{"formula": "wurtzite GaN", "sg": "P63mc", "case": "F on N's site next to Mn on Ga's site, charge -1, spin 5/2, about C1 symmetry, nucleus: Ga with 3 N at 1.96 to 2.03 Å and 1 F at 2.13 Å, 3.17 Å from the atom with the most spin", "xc": "DFT-HSE06", "e²qQ/h for ⁶⁹Ga [MHz]": 23.8, "EFG asymmetry parameter η": 0.47, "spin-up minus spin-down electron count in the atom's Voronoi cell [electrons]": 0.029, "s-orbital spin population in the atom's PAW sphere [electrons]": 0.007, "p-projected spin magnetization within the atom's PAW sphere [electrons]": 0.008, "d-orbital spin population in the atom's PAW sphere [electrons]": 0.002}
{"formula": "beta-gallium oxide", "case": "Sr at the Ga position, charge +1, spin 1, on the Ga site with 6 O at a mean 2.00 Å, about Cs symmetry, nucleus: Ga with 6 O at 1.93 to 2.08 Å, 4.11 Å from the atom with the most spin, mean of 2 alike", "xc": "DD-PBE0 on HSE06 geometries", "remark": "a lower, rearranged state exists", "e²qQ/h for ⁶⁹Ga [MHz]": 18.9, "spin-up minus spin-down electron count in the atom's Voronoi cell [electrons]": 0.001}